Simulation summary

- orthorhombic HfZrO4 (No. 59): revTPSS (remark: doubtful) directional harmonic mean hole mass ⟨1/m_h*⟩⁻¹ 1.220 m_e
- α-NaAlO2, +1.2% equibiaxial strain in (0001): PBE directional harmonic mean hole mass ⟨1/m_h*⟩⁻¹ 2.165 m_e, E_strain 3.092 meV/atom, average of the two in-plane principal stresses (tension taken as positive) 4.447 GPa
- orthorhombic IrNbS (No. 31): r2SCAN directional harmonic mean hole mass ⟨1/m_h*⟩⁻¹ 0.433 m_e
- rhombohedral ScLuO3 (No. 155): PBEsol (remark: doubtful) directional harmonic mean hole mass ⟨1/m_h*⟩⁻¹ 1.714 m_e
- monoclinic P2TaNbO8 (No. 6): PBE (remark: doubtful) directional harmonic mean hole mass ⟨1/m_h*⟩⁻¹ 4.097 m_e
- cubic Na3InF6 (No. 225): r2SCAN (remark: doubtful) directional harmonic mean hole mass ⟨1/m_h*⟩⁻¹ 2.847 m_e
- trigonal PbZnI4 (No. 156), using the PbCdI4 cell parameters: PBEsol+D3 directional harmonic mean hole mass ⟨1/m_h*⟩⁻¹ 0.696 m_e
- rhombohedral Zn2HfSnO6 (No. 146), [0001], [11-20] shear strain component = +3%: r2SCAN directional harmonic mean hole mass ⟨1/m_h*⟩⁻¹ 2.211 m_e
- tetragonal Pb2SSe (No. 115): PBEsol (remark: doubtful) directional harmonic mean hole mass ⟨1/m_h*⟩⁻¹ 0.587 m_e
- rhombohedral PbZnSeTe (No. 160): WC directional harmonic mean hole mass ⟨1/m_h*⟩⁻¹ 0.398 m_e
- α-V2O5, +1% biaxial strain in (100), no Poisson relaxation: PBE directional harmonic mean hole mass ⟨1/m_h*⟩⁻¹ 3.579 m_e, E_strain 1.074 meV/atom, average of the two in-plane principal stresses (tension taken as positive) 1.208 GPa
- tetragonal BaSr2Ti3O9 (No. 123): r2SCAN (remark: doubtful) directional harmonic mean hole mass ⟨1/m_h*⟩⁻¹ 1.211 m_e